First-principles data

| crystal | space group | theory | formation energy [eV atom⁻¹] |
|---|---|---|---|
| beta-TaNO | P21/c | MACE-MPA-0 (machine-learned potential) | -2.0 |